Simulation summary

With RPBE on r²SCAN geometries, we obtain for nitrogen-site indium in Ti₂N in P4₂/mnm (chemical potentials bounded by the elemental phases or spontaneous vacancy formation, competing compounds not considered) (remark: not checked against measurements) a defect formation energy of dissolved In, Ti-rich chemical potentials, bulk In reference of 5.84 eV and a defect formation energy of dissolved In, N-rich chemical potentials, bulk In reference of 9.39 eV. With RPBE on r²SCAN geometries, we obtain for substitutional cadmium in Au in Fm-3m (remark: not checked against measurements) an E_sol(Cd) vs. bulk Cd of -0.46 eV. With r2SCAN, we obtain for sulfur at an interstitial site in TiAlN₂ in I4₁/amd (energetically preferred kick-out site, S on the N site with the N atom pushed off-lattice, S coordinated by 3 Al, 3 Ti and 2 N, S₂ molecule as S source) (remark: not checked against measurements; the small cell strains the interstitial, raising its energy) an E_sol (no ZPE) of 5.61 eV and a solution energy E_sol including zero-point energy of 5.67 eV. Calculations on B trapped at a vacancy of Si in CoSi in P2₁3 (B with 7 Co and 6 Si neighbors, incl. vacancy formation, μ_B from α-rhombohedral B, μ_Si from pure Si) with RPBE on rescaled r²SCAN geometries (remark: not checked against measurements) yield an E_sol (no ZPE) of 1.58 eV. Calculations on Cl trapped at a vacancy of N in NbN in P-6m2 (Cl neighboring 6 Nb and 8 N, vacancy creation included, reference states: Cl₂(g) for added Cl, elemental nitrogen for removed N) with r²SCAN+rVV10 on rescaled r²SCAN geometries (remark: not checked against measurements) yield an E_sol (no ZPE) of 4.35 eV and a solution energy with zero-point vibrational energy (ZPVE) evaluated at the r2SCAN level of 4.42 eV. With RPBE on r²SCAN geometries, we obtain for zirconium-site iron in ZrC in Fm-3m (chemical potentials bounded by the elemental phases or spontaneous vacancy formation, competing compounds not considered) (remark: not checked against measurements) a defect formation energy of dissolved Fe, Zr-rich chemical potentials, bulk Fe reference of 3.81 eV and a defect formation energy of dissolved Fe, C-rich chemical potentials, bulk Fe reference of 2.93 eV. With optB86b-vdW on r²SCAN geometries, we obtain for Ag on Si's site in RhSi in Pnma (rich limits set by the pure elements or spontaneous vacancies, ignoring other compounds) (remark: not checked against measurements) a defect formation energy of dissolved Ag, Rh-rich chemical potentials, bulk Ag reference of 1.70 eV and a defect formation energy of dissolved Ag, Si-rich chemical potentials, bulk Ag reference of 3.27 eV. With RPBE on r²SCAN geometries, we obtain for Bi on Si's site in Ni3Si in Pm-3m (remark: not checked against measurements) a heat of solution of bismuth (references: bulk Bi and bulk Si) of 3.13 eV. Calculations on substitutional zinc in Ti in P6₃/mmc with r2SCAN (remark: not checked against measurements) yield an E_sol(Zn) vs. bulk Zn of -0.32 eV. Calculations on vanadium interstitial in amorphous Cu₅₀Zr₅₀ (geometry-optimized from the largest cavities, site average) with r2SCAN (remark: not checked against measurements; a learned potential made the glass) yield an incorporation energy with respect to bulk V of 0.74 eV and a saddle-point solution energy of the lowest-barrier hop vs. bulk V of 1.42 eV. With RPBE on rescaled r²SCAN geometries, we obtain for phosphorus at an interstitial site in WSi₂ in I4/mmm (lowest-energy site, P coordinated by 4 Si and 3 W, host Si atoms pushed off their lattice sites, referenced to P2 gas) (remark: not checked against measurements) an E_sol (no ZPE) of 5.59 eV and a solution energy with zero-point vibrational energy (ZPVE) evaluated at the r2SCAN level of 5.64 eV. Calculations on V on Ir's site in IrAl in Pm-3m with r2SCAN (remark: not checked against measurements; the ideal crystal is unstable in this method) yield a heat of solution of vanadium (references: bulk V and bulk Ir) of 0.91 eV. Calculations on Rh_i in amorphous ZnSnO₃ (+3 charge state, Fermi level at the middle of the gap, averaged over supercells using the most stable site in each) with DD-PBE0 on r²SCAN geometries (remark: not checked against measurements; a learned potential made the glass) yield an insertion energy relative to an isolated Rh atom of -6.15 eV. With PBEsol on rescaled r²SCAN geometries, we obtain for P trapped at a vacancy of Ir in IrSi in Pnma (5-fold Ir-coordinated P, one Si transferred from the Si to the Ir sublattice, relative to the defect-free host, chemical potentials from gaseous P2 and pure Ir) (remark: not checked against measurements) an E_sol (no ZPE) of 0.83 eV and a solution energy with zero-point vibrational energy (ZPVE) evaluated at the r2SCAN level of 0.87 eV. With PBEsol on r²SCAN geometries, we obtain for a single Ni atom inserted into an amorphous SiCN:H network with 21 at.% H (q = 0, ensemble mean over amorphous models, lowest-energy site in each) (remark: not checked against measurements; the glass is a bond-switching model; the guest binds to a flaw of the glass in some cells; the glass settled further in some cells) an incorporation energy with respect to bulk Ni of 0.54 eV and an insertion energy relative to an isolated Ni atom of -4.92 eV. With optB86b-vdW on r²SCAN geometries, we obtain for ruthenium at an interstitial site in Mo₃Si in Pm-3n (remark: not checked against measurements) an E_sol(Ru) vs. bulk Ru of 5.73 eV. Calculations on Cd on Ta's site in TaSi2 in P6222 (rich limits set by the pure elements or spontaneous vacancies, ignoring other compounds) with PBEsol on r²SCAN geometries (remark: not checked against measurements) yield a defect formation energy of dissolved Cd, Ta-rich chemical potentials, bulk Cd reference of 4.37 eV and a defect formation energy of dissolved Cd, Si-rich chemical potentials, bulk Cd reference of 2.62 eV. With RPBE on r²SCAN geometries, we obtain for nitrogen-site palladium in Ta₄N₃ in I4/mmm (NaCl-type lattice with ordered vacancies, most favourable of the nonequivalent sites) (remark: not checked against measurements) a solution energy of Pd relative to bulk Pd and N₂ of 6.10 eV. With optB86b-vdW on r²SCAN geometries, we obtain for Zr on Os's site in OsAl in Pm-3m (remark: not checked against measurements) a heat of solution of zirconium (references: bulk Zr and bulk Os) of 0.15 eV. With optB86b-vdW on r²SCAN geometries, we obtain for aluminum-site yttrium in ScAl in Pm-3m (chemical potentials bounded by the elemental phases or spontaneous vacancy formation, competing compounds not considered) (remark: not checked against measurements) a defect formation energy of dissolved Y, Sc-rich chemical potentials, bulk Y reference of 0.70 eV and a defect formation energy of dissolved Y, Al-rich chemical potentials, bulk Y reference of 1.65 eV. Calculations on one Pt interstitial in carbon-doped oxide (SiCOH) with one in four bridges being CH₂ (-1 charge state, Fermi level at the middle of the gap, averaged over supercells using the most stable site in each) with DD-PBE0 on r²SCAN geometries (remark: not checked against measurements; the glass is a bond-switching model) yield an insertion energy relative to an isolated Pt atom of -0.06 eV. With PBEsol on r²SCAN geometries, we obtain for aluminum-site lanthanum in CuAl₂ in I4/mcm (chemical potentials bounded by the elemental phases or spontaneous vacancy formation, competing compounds not considered) (remark: not checked against measurements) a defect formation energy of dissolved La, Cu-rich chemical potentials, bulk La reference of -0.13 eV and a defect formation energy of dissolved La, Al-rich chemical potentials, bulk La reference of 0.13 eV. With r2SCAN, we obtain for La_i in amorphous Ta₄₀W₃₅Si₂₅ (geometry-optimized from the largest cavities, site average) (remark: not checked against measurements; a learned potential made the glass; the glass settled further at some sites) an incorporation energy with respect to bulk La of 3.00 eV. Calculations on zinc at an interstitial site in Ta₂N in P-31m with optB86b-vdW on r²SCAN geometries (remark: not checked against measurements; it pushes an atom of N off its site) yield an E_sol(Zn) vs. bulk Zn of 5.33 eV. Calculations on rhodium-site magnesium in RhAl in Pm-3m (chemical potentials bounded by the elemental phases or spontaneous vacancy formation, competing compounds not considered) with optB86b-vdW on r²SCAN geometries (remark: not checked against measurements) yield a defect formation energy of dissolved Mg, Rh-rich chemical potentials, bulk Mg reference of 2.65 eV and a defect formation energy of dissolved Mg, Al-rich chemical potentials, bulk Mg reference of 0.92 eV. With DD-PBE0 on r²SCAN geometries, we obtain for Ti_i in amorphous LaAlO₃ (+2 charge state, Fermi level at the middle of the gap, averaged over supercells using the most stable site in each) (remark: not checked against measurements; a learned potential made the glass) an insertion energy relative to an isolated Ti atom of -6.45 eV. Calculations on Au on Re's site in Re in P63/mmc with PBEsol on r²SCAN geometries (remark: not checked against measurements) yield an E_sol(Au) vs. bulk Au of 0.77 eV. With DD-PBE0 on r²SCAN geometries, we obtain for Ir_i in amorphous Na₂Si₂O₅ (q = 0, ensemble mean over amorphous models, lowest-energy site in each) (remark: not checked against measurements; a learned potential made the glass) an insertion energy relative to an isolated Ir atom of -2.24 eV. Calculations on O trapped at a vacancy of N in WN in Pm-3m (O coordinated by 4 W, vacancy formation energy included, O referenced to O₂ gas and removed N to elemental N) with RPBE on rescaled r²SCAN geometries (remark: not checked against measurements) yield an E_sol (no ZPE) of -2.05 eV and a solution energy with zero-point vibrational energy (ZPVE) evaluated at the r2SCAN level of -2.01 eV. With r2SCAN, we obtain for molybdenum-site iron in MoN in Pnma (chemical potentials bounded by the elemental phases or spontaneous vacancy formation, competing compounds not considered) (remark: not checked against measurements; the perfect host can distort, which makes this less sure) a defect formation energy of dissolved Fe, Mo-rich chemical potentials, bulk Fe reference of 1.02 eV and a defect formation energy of dissolved Fe, N-rich chemical potentials, bulk Fe reference of 0.00 eV. Calculations on O trapped at a vacancy of Ni in NiSi₂ in Fm-3m (O coordination: 2 Si, incl. E_f(V_Ni) vs. elemental Ni, O source: H₂O, H₂ released) with RPBE on rescaled r²SCAN geometries (remark: not checked against measurements) yield an E_sol (no ZPE) of 2.93 eV and a solution energy with zero-point vibrational energy (ZPVE) evaluated at the r2SCAN level of 2.73 eV. With r²SCAN+rVV10 on rescaled r²SCAN geometries, we obtain for oxygen at an interstitial site in NbC in Fm-3m (minimum-energy position, for H₂O decomposing to dissolved O and free H₂) (remark: not checked against measurements; the defect's cell may have distorted, which slightly raises its energy) an E_sol (no ZPE) of 3.76 eV and a solution energy with zero-point vibrational energy (ZPVE) evaluated at the r2SCAN level of 3.52 eV.